Computed values

With DFT-PBE, we obtain for monoclinic ordered MgSi0.5Ge0.5O3 [Cm] a ρ of 4.090 g/cm³, a mean NN distance of 1.829 angstrom, a cell parameter a of 11.03 angstrom, a lattice parameter b of 2.911 angstrom, a cell length c of 6.437 angstrom and a conventional unit cell angle β of 105.5 °. With DFT-PBE, we obtain for monoclinic NbBiCs4Br9Cl3 [Cm] a ρ of 3.761 g/cm³, a mean NN distance of 2.856 angstrom, a cell parameter a of 13.80 angstrom, a lattice parameter b of 8.059 angstrom, a cell length c of 14.03 angstrom and a conventional unit cell angle β of 110.1 °. Calculations on trigonal InAsCrO6 [P312] with DFT-PBEsol yield a ρ of 6.090 g/cm³, a mean NN distance of 1.915 angstrom, a cell parameter a of 5.013 angstrom, a cell length c of 4.231 angstrom, a mean bond length at the In site for 6-fold coordination of 2.109 angstrom and a mean bond length at the As site for 6-fold coordination of 1.881 angstrom. With DFT-PBEsol, we obtain for Ba2Mg4Pb3Sb [P-4m2] a ρ of 6.259 g/cm³, a mean NN distance of 3.057 angstrom, a cell parameter a of 4.981 angstrom, a cell length c of 11.93 angstrom, a mean bond length at the Pb site for 4-fold coordination of 2.928 angstrom and a mean bond length at the Sb site for 4-fold coordination of 2.930 angstrom.